With PET-MAD-S 1.6+D3(BJ) (machine-learned potential), we obtain for In₂TeSe (space group P6₃mc) an average volume per atom of 32.3 Å³/atom.
With DFT (PBEsol), we obtain for TaMn2Ga (space group P4/mmm) (+3.6% biaxial strain in the (001) plane) a density of electronic states g(E) within roughly 0.2 eV on either side of the Fermi level of 0.709 states/eV per atom, an average vF of 2.138 10⁵ m/s, a spin polarization around the Fermi energy of -82.56 %, a highest spin magnetic moment among all atomic sites of 1.175 Bohr magnetons, a magnetocrystalline anisotropy per atom (positive favours an easy axis over an easy plane) of 0.268 meV per atom and a magneto-crystalline anisotropy energy (MAE) per volume (positive values favour an easy axis) of 3.194 MJ/m³.
With r2SCAN meta-GGA, we obtain for SrNiPdGaSi (space group Pma2) a density of electronic states g(E) within roughly 0.4 eV on either side of the Fermi level of 0.578 states/eV per atom.
With r2SCAN+D3(BJ), we obtain for SNF (space group P4̄2₁c) (at 1 GPa) a lowest photon energy hν with α ≥ 10 μm⁻¹ of 4.567 eV, a reflectance R at λ = 589 nm of 11.06 %, a RI at 589 nm of 1.996, an absorption index k at 589 nm of 0.000, a RI at 193 nm of 2.233 and an absorption index k at 193 nm of 0.754.
With MACE-MPA-0 (machine-learned potential), we obtain for intermetallic Fe₃RhNi₈ (space group C2/m) an enthalpy of formation of -0.08 eV per atom.
With PET-OMAD-S (machine-learned potential), we obtain for V₂GaSi (vanadium gallium silicide) (space group P6₃/mmc) (remark: without LO-TO splitting) a highest-frequency Γ mode without LO–TO splitting of 469 cm-1.
With r2SCAN meta-GGA, we obtain for In3Al3As5Sb (space group P3m1) a reflectance R at λ = 589 nm of 34.16 %, a RI at 589 nm of 3.773, an absorption index k at 589 nm of 0.375, a RI at 193 nm of 1.175 and an absorption index k at 193 nm of 2.499.
With AM05, we obtain for Sr₂ZnWO₆ (strontium zinc tungstate) (space group Fm3̄m) an average electron effective mass of 1.58 m₀.
With TPSS, we obtain for TiVB₆ (titanium vanadium boride) (space group Cm) (remark: doubtful: it includes the strain energy of another functional's geometry) an enthalpy of formation of -0.53 eV per atom.
With WC+SOC, we obtain for rammelsbergite (nickel diarsenide) (+2.25% biaxial strain in the (001) plane) a density of electronic states g(E) within roughly 0.2 eV on either side of the Fermi level of 0.426 states/eV per atom.
With LDA+SOC, we obtain for intermetallic WTa (space group Cmme) (on the lattice of WMo) (remark: doubtful) an average vF of 6.004 10⁵ m/s.
With OFR2, we obtain for intermetallic AuCu₂Al₃ (space group P4/mmm) an average volume per atom of 14.1 Å³/atom.